According to RPBE, CsCl-type IrAl, Σ3 (112)[1-10] symmetric tilt GB (pulled along its normal at 0 K with the lateral lattice held, 40-site bicrystal 4.2 Å across at its narrowest with boundaries 12 Å apart, 450 eV cutoff) (remark: not checked against measurements; usually a few % past an instability) has an ideal strength in tension, taken as the highest normal stress of 26.1 GPa.

According to PBEsol, a perfect crystal of L12 Al3Sc (pulled normal to (111) at 0 K with the lateral lattice held and no shear, in its smallest cell, which allows no slip) (remark: not checked against measurements) has an ideal strength in tension, taken as the highest normal stress of 16.3 GPa.

At the r2SCAN level, the fcc Cu Σ9 (114)[1-10] symmetric tilt GB (pulled along its normal at 0 K with the lateral lattice held, 54-site bicrystal 2.5 Å across at its narrowest with boundaries 12 Å apart, 450 eV cutoff) (remark: not checked against measurements; a lower structure of the boundary may exist; the cell's two boundaries interact; a rearranged structure's, as its atoms slid first; usually a few % past an instability) shows an ideal strength in tension, taken as the highest normal stress of 15.6 GPa.

At the rev-vdW-DF2 level, molybdenum disulphide (MoS2) in P63/mmc, #194 (2H polytype, in tension along [0001], other stresses relaxed) (remark: the same calculation in r2SCAN+rVV10 missed its lab check) shows an ideal tensile strength (first maximum of the true stress) of 1.87 GPa.